Computed values

[PBE0-D3(BJ)/SMD//B3LYP-D4] Ge(OH)₃–OGe(OH)₃ + H2O (aqueous Ge–O cleavage assisted by NH₃, GeO₂ cluster model), 3 extra explicit H2O, [etchant] = 1 M, associative pathway (remark: this method missed its lab check): ΔG‡(25 °C, largest rise from reactants or any earlier minimum) = 31.1 kJ/mol, log10 of the Eyring rate constant per bond (s⁻¹) at 25 °C and 1 M etchant = 7.3
[LC-ωPBE-D3(BJ)/SMD//B3LYP-D4] Zn–O bond scission in Zn(OH)(H₂O)₂–OIn(OH)₂(H₂O) by the HF₂⁻ ion in water (cluster model of In-, Ga-, Zn- or Sn-based oxides like IGZO or ITO), 3 additional explicit waters, etchant concentration 1 mol L⁻¹, via initial coordination of the entering ligand to the metal, not the lowest route located (remark: this method missed its lab check; the metal has fewer neighbors than in many solids, so may react far more easily than its film; the metal may hold too few waters; ωB97M-V's barriers on metals are below measured ones; forms with a further bridge, which can be much lower, were left out): ΔG‡(25 °C, largest rise from reactants or any earlier minimum) = 44.3 kJ/mol
[ωB97M-V/C-PCM//B3LYP-D4] aqueous cleavage of the Si-H bond of Si-H on the dimer of a nine-atom cage cut from Si(100) and capped with H (a cluster model of silicon) by OH⁻, 3 extra explicit H2O, [etchant] = 1 M, associative pathway (remark: this method missed its lab check): ΔG‡(25 °C, largest rise from reactants or any earlier minimum) = 67.7 kJ/mol, log10 of the Eyring rate constant per bond (s⁻¹) at 25 °C and 1 M etchant = 0.9
[ωB97M-V/C-PCM//B3LYP-D4] aqueous cleavage of the Si-O bond of Si(OPO(OH)2)(OSiH3)2-OSiH3 (a cluster model of SiO2) by H3PO4, 3 additional explicit waters, etchant concentration 1 mol/L, associative mechanism, alternative to the lowest-energy path located (remark: this method missed its lab check): ΔG‡(25 °C, largest rise from reactants or any earlier minimum) = 45.4 kJ/mol
[ωB97M-V/C-PCM//B3LYP-D4] reaction of the silicon oxynitride model cluster Si(OSiH₃)₂(NH₂)-OSiH₃ with H₃PO₄ in water to break the Si–O bond, 3 additional explicit waters, etchant concentration 1 mol/L, associative mechanism, alternative to the lowest-energy path located (remark: this method missed its lab check): ΔG‡(25 °C, largest rise from reactants or any earlier minimum) = 62.4 kJ/mol
[ωB97M-V/SMD//B3LYP-D4] aqueous-phase scission of the silicon–oxygen bond in SiF₃-OSi(OH)₃ (a molecular model for SiO₂) by H₂SO₄, associative mechanism, not the lowest pathway located, 3 additional explicit waters, preformed etchant complex at 1 mol/L (remark: this method missed its lab check; rough, as a constrained structure stands in for a saddle): ΔG‡(25 °C, largest rise from reactants or any earlier minimum) = 60.0 kJ/mol
[PBE0-D3(BJ)/SMD//B3LYP-D4] aqueous cleavage of the B-O bond of [B(OH)3-OSiH3]⁻ (a cluster model of borosilicate glass) by HF with H3O⁺, 3 further explicit waters, etchant at 1 mol/L, its parts already together, dissociative path (remark: this method missed its lab check): ΔG‡(25 °C, largest rise from reactants or any earlier minimum) = 37.0 kJ/mol, common logarithm of the transition-state theory (TST) rate per bond per second with 1 molar pre-associated etchant at 25 °C = 6.3
[LC-ωPBE-D3(BJ)/SMD//B3LYP-D4] Ti-N bond breaking by aqueous H₃PO₄ etchant on surface-oxidized Ti nitride (surface cluster model Ti(OH)₃-NHTi(OH)₃), 3 extra explicit H2O, [etchant] = 1 M, incoming ligand coordinates to the metal first (remark: this method missed its lab check; the metal has fewer neighbors than in many solids, so may react far more easily than its film; the metal may hold too few waters; ωB97M-V's barriers on metals are below measured ones; forms with a further bridge, which can be much lower, were left out): ΔG‡(25 °C, largest rise from reactants or any earlier minimum) = 42.6 kJ/mol, log10 of the Eyring rate constant per bond (s⁻¹) at 25 °C and 1 M etchant = 5.3
[r²SCAN-D4/SMD//B3LYP-D4] HF-assisted hydrolysis of the Si–Si bond in the silicon cluster model SiH₂(SiH₃)-SiH₃ in aqueous solution, 3 extra explicit H2O, [etchant] = 1 M, direct route, no adduct (remark: this method missed its lab check): ΔG‡(25 °C, largest rise from reactants or any earlier minimum) = 137.7 kJ/mol, log10 of the Eyring rate constant per bond (s⁻¹) at 25 °C and 1 M etchant = -11.3
[ωB97M-V/C-PCM//B3LYP-D4] the aqueous oxidation of the Ge-Si bond of GeH2(SiH3)-SiH3 (a cluster model of SiGe) by HO2⁻, no further explicit waters, etchant at 1 mol/L, multistep oxidation (remark: this method missed its lab check; with so few waters the separated reactants lie too high, so the etchant seems too reactive; ωB97M-V's barriers for Ge and SiGe are far above those from measured etch rates): Gibbs free energy barrier at 25 °C (largest rise from the reactants or any preceding minimum, including off-path minima) = 38.1 kJ/mol, log10 of the Eyring rate constant per bond (s⁻¹) at 25 °C and 1 M etchant = 6.1
[ωB97M-V/C-PCM//B3LYP-D4] Si-O bond-breaking step in the wet etch of Si(OH)₃-OZr(OH)₃ (cluster model of Zr silicate) by aqueous F⁻, 3 extra explicit H2O, [etchant] = 1 M, associative pathway (remark: this method missed its lab check; the metal has fewer neighbors than in many solids, so may react far more easily than its film; the metal may hold too few waters; forms with a further bridge, which can be much lower, were left out): ΔG‡(25 °C, largest rise from reactants or any earlier minimum) = 73.6 kJ/mol, log10 of the Eyring rate constant per bond (s⁻¹) at 25 °C and 1 M etchant = -0.1
[ωB97M-V/SMD//B3LYP-D4] aqueous cleavage of the Si-C bond of SiF-CH2 at a corner of the cage Si4(CH2)6, whose other corners bear H (a cluster model of SiC) by HF2⁻, with 3 extra explicit water molecules and 1 M etchant, via a direct route with no adduct, other than the lowest route identified (remark: this method missed its lab check): ΔG‡(25 °C, largest rise from reactants or any earlier minimum) = 165.0 kJ/mol
[PBE0-D3(BJ)/SMD//B3LYP-D4] the aqueous cleavage of the Ti-O bond of Ti(OH)2F-OTi(OH)3 (a cluster model of TiO2) by H3PO4, 3 further explicit waters, etchant at 1 mol/L, an alternative to the lowest path found, a path on which the metal first binds the new group (remark: this method missed its lab check; rough, as a constrained structure stands in for a saddle; the metal has fewer neighbors than in many solids, so may react far more easily than its film; the metal may hold too few waters; ωB97M-V's barriers on metals are below measured ones; forms with a further bridge, which can be much lower, were left out): ΔG‡(25 °C, largest rise from reactants or any earlier minimum) = 47.7 kJ/mol
[LC-ωPBE-D3(BJ)/SMD//B3LYP-D4] Si-Si bond cleavage in Si(SiH₃)(OH)₂-SiH₃ (a cluster model of silicon) by HF₂⁻ in aqueous solution, 3 extra explicit H2O, [etchant] = 1 M, associative pathway (remark: this method missed its lab check): ΔG‡(25 °C, largest rise from reactants or any earlier minimum) = 71.0 kJ/mol, log10 of the Eyring rate constant per bond (s⁻¹) at 25 °C and 1 M etchant = 0.4
[r²SCAN-D4/SMD//B3LYP-D4] GeH₃–SiH₃ + H2O (aqueous Ge–Si cleavage, SiGe cluster model), direct reaction in pure water with no adduct, 3 more waters included explicitly, alternative to the lowest route found (remark: this method missed its lab check; ωB97M-V's barriers for Ge and SiGe are far above those from measured etch rates): ΔG‡(25 °C, largest rise from reactants or any earlier minimum) = 188.9 kJ/mol
[DLPNO-CCSD(T)/CBS//B3LYP-D4 plus ωB97M-V/SMD solvation] Si-C bond breaking by acid hydrolysis (H₃O⁺, aqueous) in the Si(OH)₃-CH₃ cluster model of a low-dielectric-constant organosilicate, with 3 extra water molecules treated explicitly, 1 mol L⁻¹ etchant, via a dissociative pathway (remark: this method missed its lab check; probably too high, as the hydronium must stay beside the bond): ΔG‡(25 °C, largest rise from reactants or any earlier minimum) = 185.5 kJ/mol, log10 of the Eyring rate constant per bond (s⁻¹) at 25 °C and 1 M etchant = -19.7
[LC-ωPBE-D3(BJ)/SMD//B3LYP-D4] aqueous cleavage of the Si-O bond of Si-OH at a corner of the cage Si4O6, whose other corners bear H (a cluster model of SiO2) by HF with H3O⁺, associative mechanism, 3 additional explicit waters, preformed etchant complex at 1 mol/L (remark: this method missed its lab check): ΔG‡(25 °C, largest rise from reactants or any earlier minimum) = 52.2 kJ/mol, common logarithm of the transition-state theory (TST) rate per bond per second with 1 molar pre-associated etchant at 25 °C = 3.6
[LC-ωPBE-D3(BJ)/SMD//B3LYP-D4] the aqueous cleavage of the Si-O bond of SiF3-OSi(NH2)3 (a cluster model of silicon oxynitride) by F⁻, 3 further explicit waters, etchant at 1 mol/L, an alternative to the lowest path found, associative path (remark: this method missed its lab check; rough, as a constrained structure stands in for a saddle): ΔG‡(25 °C, largest rise from reactants or any earlier minimum) = 57.4 kJ/mol
[ωB97M-V/SMD//B3LYP-D4] cleavage of the Si–H bond in the SiH(GeH₃)₂–H cluster model of SiGe by OH⁻ in aqueous solution, 3 extra explicit H2O, [etchant] = 1 M, associative pathway (remark: this method missed its lab check): ΔG‡(25 °C, largest rise from reactants or any earlier minimum) = 71.3 kJ/mol, log10 of the Eyring rate constant per bond (s⁻¹) at 25 °C and 1 M etchant = 0.3, log10 of the bimolecular Eyring rate constant per bond (L mol⁻¹ s⁻¹, 25 °C, dilute limit) = 0.3
[LC-ωPBE-D3(BJ)/SMD//B3LYP-D4] aqueous Ge-Si scission with HF₂⁻ as the etching species (Ge(SiH₃)(OH)₂-SiH₃ cluster for SiGe), 4 extra explicit H2O, [etchant] = 1 M, direct route, no adduct (remark: this method missed its lab check; ωB97M-V's barriers for Ge and SiGe are far above those from measured etch rates): ΔG‡(25 °C, largest rise from reactants or any earlier minimum) = 148.5 kJ/mol, log10 of the Eyring rate constant per bond (s⁻¹) at 25 °C and 1 M etchant = -13.2
[ωB97M-V/SMD//B3LYP-D4] H₃PO₄-assisted hydrolysis of the Si–Si bond in the silicon cluster model Si(OH)₃-SiH₃ in aqueous solution, 3 extra explicit H2O, [etchant] = 1 M, associative pathway (remark: this method missed its lab check): ΔG‡(25 °C, largest rise from reactants or any earlier minimum) = 100.8 kJ/mol, log10 of the Eyring rate constant per bond (s⁻¹) at 25 °C and 1 M etchant = -4.9, log10 of the bimolecular Eyring rate constant per bond (L mol⁻¹ s⁻¹, 25 °C, dilute limit) = -4.9
[PBE0-D3(BJ)/SMD//B3LYP-D4] aqueous wet-etch step in which two HF together break the Hf-O bond of the HfO₂ model Hf(OH)₃-OHf(OH)₃, with 3 extra explicit solvent waters and 1 molar etchant (already assembled), an alternative to the lowest-lying pathway found, new ligand first attaches to the metal center (remark: this method missed its lab check; the metal has fewer neighbors than in many solids, so may react far more easily than its film; the metal may hold too few waters; ωB97M-V's barriers on metals are below measured ones; forms with a further bridge, which can be much lower, were left out): ΔG‡(25 °C, largest rise from reactants or any earlier minimum) = 60.1 kJ/mol
[ωB97M-V/SMD//B3LYP-D4] aqueous cleavage of the In-O bond of [In(OH)3-OSi(OH)3]⁻ (a cluster model of a silicate of In) by F⁻, 3 additional explicit waters, etchant concentration 1 mol L⁻¹, via initial coordination of the entering ligand to the metal, not the lowest route located (remark: this method missed its lab check; continuum solvation is poor at so high a charge; the metal has fewer neighbors than in many solids, so may react far more easily than its film; the metal may hold too few waters; ωB97M-V's barriers on metals are below measured ones; forms with a further bridge, which can be much lower, were left out): ΔG‡(25 °C, largest rise from reactants or any earlier minimum) = 44.5 kJ/mol
[ωB97M-V/SMD//B3LYP-D4] the aqueous cleavage of the Si-N bond of Si(OPO(OH)2)(OH)2-NHSiH3 (a cluster model of nitride in phosphoric acid) by acid hydrolysis with H3O⁺, 3 further explicit waters, etchant at 1 mol/L, associative path (remark: this method missed its lab check; ωB97M-V's Si-N barriers are far below those from measured etch rates): ΔG‡(25 °C, largest rise from reactants or any earlier minimum) = 22.9 kJ/mol, log10 of the Eyring rate constant per bond (s⁻¹) at 25 °C and 1 M etchant = 8.8, log10 of the bimolecular Eyring rate constant per bond (L mol⁻¹ s⁻¹, 25 °C, dilute limit) = 8.8
[PBE0-D3(BJ)/SMD//B3LYP-D4] reaction of Si(OH)₃-NHSiH₃ (Si3N4 cluster model) with two HF in water to break the Si–N bond, associative mechanism, 3 additional explicit waters, preformed etchant complex at 1 mol/L (remark: this method missed its lab check; ωB97M-V's Si-N barriers are far below those from measured etch rates): ΔG‡(25 °C, largest rise from reactants or any earlier minimum) = 38.1 kJ/mol, common logarithm of the transition-state theory (TST) rate per bond per second with 1 molar pre-associated etchant at 25 °C = 6.1
[LC-ωPBE-D3(BJ)/SMD//B3LYP-D4] peracetic acid oxidation of the Ge–Ge bond of the Ge model cluster Ge(GeH₃)F₂–GeH₃ in water, 3 additional explicit water molecules, 1 M etchant, single-step oxidation, alternative to the lowest pathway found (remark: this method missed its lab check; ωB97M-V's barriers for Ge and SiGe are far above those from measured etch rates): ΔG‡(25 °C, largest rise from reactants or any earlier minimum) = 132.6 kJ/mol
[r²SCAN-D4/SMD//B3LYP-D4] the aqueous cleavage of the Si-Sn bond of SiH3-SnH3 (a cluster model of SiGeSn) by F⁻, 3 further explicit waters, etchant at 1 mol/L, associative path (remark: this method missed its lab check): ΔG‡(25 °C, largest rise from reactants or any earlier minimum) = 54.5 kJ/mol, log10 of the Eyring rate constant per bond (s⁻¹) at 25 °C and 1 M etchant = 3.2
[ωB97M-V/C-PCM//B3LYP-D4] hydrolysis of the Si-Si bond in SiH₂(OH)-SiH₂OH (a cluster model of silicon) in aqueous solution, extra explicit H2O: 3, medium: pure water, path: associative, not the lowest found (remark: this method missed its lab check): ΔG‡(25 °C, largest rise from reactants or any earlier minimum) = 114.5 kJ/mol
[PBE0-D3(BJ)/SMD//B3LYP-D4] the aqueous cleavage of the Ge-Ge bond of GeH2(GeH3)-GeH3 (a cluster model of germanium) by HO2⁻ (keeping its O-O bond), 3 further explicit waters, etchant at 1 mol/L, an alternative to the lowest path found, associative path (remark: this method missed its lab check; rough, as a constrained structure stands in for a saddle; ωB97M-V's barriers for Ge and SiGe are far above those from measured etch rates): ΔG‡(25 °C, largest rise from reactants or any earlier minimum) = 106.9 kJ/mol
[ωB97M-V/SMD//B3LYP-D4] peracetic acid oxidation of the Ge–Ge bond of the Ge model cluster Ge(GeH₃)₂F–GeH₃ in water, microsolvated by 3 additional waters, 1 mol/L etchant, concerted oxidation (remark: this method missed its lab check; probably too high, as this functional overestimates saddles with a long O-O bond; ωB97M-V's barriers for Ge and SiGe are far above those from measured etch rates): ΔG‡(25 °C, largest rise from reactants or any earlier minimum) = 128.0 kJ/mol, log10 of the Eyring rate constant per bond (s⁻¹) at 25 °C and 1 M etchant = -9.6, log10 of the bimolecular Eyring rate constant per bond (L mol⁻¹ s⁻¹, 25 °C, dilute limit) = -9.6
[ωB97M-V/C-PCM//B3LYP-D4] rupture of the silicon–oxygen bond of the low-k organosilicate model compound Si(CH₃)(OH)₂-OH by the HF₂⁻ anion in an aqueous medium, 3 extra explicit H2O, [etchant] = 1 M, associative pathway (remark: this method missed its lab check): ΔG‡(25 °C, largest rise from reactants or any earlier minimum) = 66.9 kJ/mol, log10 of the Eyring rate constant per bond (s⁻¹) at 25 °C and 1 M etchant = 1.1
[r²SCAN-D4/SMD//B3LYP-D4] Ge(SiH₃)₂F-SiH₃ + H₂O₂ reaction in water (Ge–Si bond oxidation, cluster model of SiGe), 3 additional explicit water molecules, 1 M etchant, stepwise oxidation, alternative to the lowest pathway found (remark: this method missed its lab check; ωB97M-V's barriers for Ge and SiGe are far above those from measured etch rates): ΔG‡(25 °C, largest rise from reactants or any earlier minimum) = 75.9 kJ/mol